At the DFT-PBEsol level, the (101) surface of InGaBi2 (space group P-4m2) shows a surface energy σ of 0.38 J m-2.
At the DFT-HSE06 level, germanium-I shows a computed electronic band gap of 0.77 eV.